DFT results

## Al₁₆As₃₁Ga₁₆N (100) (space group No. 42)
r²SCAN results
γ_surf: 0.8 J/m2

## B₂GaO₆Sb (111) (space group No. 5)
r²SCAN results
γ_surf: 0.8 J/m2